* missing O atom with H added, near the boundary of amorphous HfO₂ on amorphous InGaZnO₄, 2.4 Å deep in a-InGaZnO₄, measured from interface 1: HSE06 hybrid DFT (remark: one site in one model; shallow levels aren't counted; the passivant doesn't stay bonded at the defect; includes a wider rearrangement of the stack; its depth differs with its charge) stable charge q between the valence and conduction band edges of a-InGaZnO₄ 3 e
* oxygen vacancy near the a-Al₂O₃/a-InGaZnO₄ interface, 3-coordinated site (all Al) in amorphous Al₂O₃, 3.1 Å away from interface 2: r2SCAN meta-GGA (remark: one site in one model; shallow levels aren't counted; a lower structure may be missing) stable charge q between the valence and conduction band edges of a-InGaZnO₄ 2 e
* V_O with added F near the a-SiO₂/a-InGaZnO₄ interface (model 2), 5.7 Å deep in a-SiO₂, measured from interface 2: HSE06 hybrid DFT (remark: one site in one model; shallow levels aren't counted) stable charge q between the valence and conduction band edges of a-InGaZnO₄ 1 e